Computed values

HSE12s run on hexagonal Ga3CoSc3Ge2 in P-62m, uniaxially strained by +1.5% along [1-100] finished: N(E) within ~0.2 eV of E_F = 0.209 states/eV per atom, E_strain = 1.883 meV/atom, σ_uniaxial (tensile > 0) = 2.386 GPa
WC run on B2 CdAg, biaxially strained by +2.25% in the (001) plane finished: N(E) within ~0.2 eV of E_F = 0.252 states/eV per atom, mean carrier speed at the Fermi energy = 15.21 10⁵ m/s, avg. in-plane stress (+ = tension) = 0.063 GPa
HSE06 run on Mg4LaAl3 in P4/mmm finished: N(E) within ~0.2 eV of E_F = 0.334 states/eV per atom, Hill-averaged shear modulus G_H = 30.54 GPa, polycrystalline Young's modulus (Hill) = 75.95 GPa, C11 = 85.93 GPa, C12 = 30.25 GPa, C13 = 30.97 GPa
LDA run on tetragonal PdBaSiGe2 in I4mm, biaxially strained by +1.5% in the (001) plane finished: N(E) within ~0.2 eV of E_F = 0.392 states/eV per atom